compound; space group; case; theory; remark; result
B1 neptunium monoselenide; -; -; DFT (PBEsol); -; E_form -0.87 eV/atom
Au1 Cs1 Se1 Te2; C2/c, monoclinic; (110) slab, d_slab = 11.6 Å; hybrid DFT (HSE06); -; conduction band minimum below the vacuum level 3.39 eV
LiZrAu4; F-43m; -; DFT (r2SCAN); -; atomic volume 18.8 Å3/atom
ordered Cd₀.₇₅Zn₀.₂₅Te; Pm, monoclinic; substitutional Bi impurity at the Cd site (site 1 of 3), substituted fraction x = 1/12; r2SCAN+D4; doubtful; substitutional energy 2.35 eV
Mg2 O3 V1; Immm, orthorhombic; neutral vacant O site (site 2 of 2), cell size N_atoms = 48; PBEsol+DMFT; -; "max. long-lived d moment (PM state) 2.939 Bohr magnetons; largest equal-time local magnetic moment of any d shell 3.045 Bohr magnetons"
Pb4 S5 Sn1; I4/m, tetragonal; (110) slab, d_slab = 13.1 Å; HISS; doubtful: it includes the strain energy of another functional's geometry; specific surface energy 0.18 J m⁻²
Hf2 Ir3 Mg1; P4/mmm, tetragonal; (110) slab, d_slab = 4.4 Å; DFT (r2SCAN); -; vacuum work function 4.15 eV
Ag1 Ga1 Sr2; Amm2, orthorhombic; (010) slab, d_slab = 6.8 Å; MACE-MPA-0 (machine-learned potential); -; specific surface energy 0.49 J m⁻²
Cr1 In2 Se4; Imma, orthorhombic; neutral In on the Se site (next to 2 Cr and 2 In), cell size N_atoms = 28; DFT (r2SCAN); -; "density of electronic states g(E) within roughly 0.4 eV on either side of the Fermi level 0.269 states/eV per atom; spin polarization near EF 24.23 %; total magnetization of the cell 14.65 Bohr magnetons; largest single-site spin moment (m_max) 3.523 Bohr magnetons"
Co1 Cu2 In3; C2/m, monoclinic; -; vdW-DF; -; calculated E_gap 0.00 eV
Co5 Ni1 Pd4; P3m1, trigonal; substitutional Pt impurity at the Co site (site 3 of 5), 20% Pt substitution; WC; -; "density of electronic states g(E) within roughly 0.4 eV on either side of the Fermi level 1.104 states/eV per atom; spin polarization near EF -61.85 %; total magnetization of the cell 9.602 Bohr magnetons; largest single-site spin moment (m_max) 1.964 Bohr magnetons"
perovskite LaNiO₃; R3̄c, rhombohedral; (112̄0) slab, d_slab = 5.4 Å; hybrid DFT (HSE06); -; magnetization M 0.20 μ_B/atom